Computed values

IrAl (Pm-3m), F migration by the interstitial mechanism, at the highest saddle for diffusion in three dimensions, F next to 3 Al and 2 Ir by r2SCAN (remark: the real crystal is probably full of vacancies, unlike this ideal one) -> minimum F-Al distance 1.75 Å, minimum F-Ir distance 2.07 Å, distance from F to the nearest ideal Al lattice site 1.47 Å, jump length of F 1.57 Å
TiAl (P4/mmm), F in an interstitial position (F$_{\mathrm{i}}$), most stable position, F coordination: 1 Al + 4 Ti by r2SCAN (remark: run without spin, though r2SCAN would give the crystal moments) -> minimum F-Al distance 1.81 Å, minimum F-Ti distance 2.17 Å, distance from F to the nearest ideal Al lattice site 1.40 Å
the D023 Al3Zr(114) / 7.7 F atoms per nm² / D023 Al3Zr(114) junction, listed from the bottom up, close-packed rows parallel, the two leads aligned by r2SCAN (remark: an idealized interface) -> shortest F–Al interatomic distance 1.72 Å, shortest F–Zr interatomic distance 2.11 Å
Al (Fm$\bar{3}$m), Ti-F complex (substitutional Ti and off-center substitutional F on two Al sites), 108-site supercell, pair separation 4.34 Å, lattice-site separation 4.88 Å, 1 common host neighbor, F coordinated by 3 Al by r2SCAN -> minimum F-Al distance 1.92 Å, distance of the fluorine atom from its nominal lattice position 1.54 Å
TiAl$_{3}$ (I4/mmm), F interstitial migration, (001) in-plane diffusion, highest-lying saddle configuration, fluorine neighboured by 3 Al and 1 Ti by r2SCAN -> minimum F-Al distance 1.84 Å, minimum F-Ti distance 2.02 Å, distance from F to the nearest ideal Al lattice site 1.51 Å, jump length of F 1.35 Å
Al$_{3}$Sc (Pm$\bar{3}$m), F interstitial migration, highest-energy TS for 3D migration, F coordination: 3 Al + 2 Sc by r2SCAN -> minimum F-Al distance 1.79 Å, minimum F-Sc distance 2.24 Å, distance from F to the nearest ideal Al lattice site 1.42 Å, jump length of F 1.62 Å
Mo$_{3}$Al (Pm$\bar{3}$n), F in an interstitial position (F$_{\mathrm{i}}$), other low-energy F position, 1 Al + 3 Mo coordination, distance to nearest ideal Al site 1.47 Å by r2SCAN -> minimum F-Al distance 1.77 Å, minimum F-Mo distance 2.12 Å
NbAl3 (I4/mmm), F migration by the interstitial mechanism, at the highest saddle for diffusion in three dimensions, F next to 1 Al by r2SCAN -> minimum F-Al distance 1.69 Å, distance from F to the nearest ideal Al lattice site 1.19 Å, jump length of F 1.69 Å
fluorine at an asymmetric Σ75 (3 $\bar{4}$ 0)/(2 $\bar{1}$1 10) grain boundary with a misorientation of 52.2° in CsCl-type NiAl, lowest-energy solute arrangement identified, 3.25 per nm² by r2SCAN (remark: the solute changed the boundary's structure; a lower structure may exist) -> shortest F–Al interatomic distance 1.76 Å, mean atomic volume of the F solutes from Voronoi tessellation 13.2 Å^3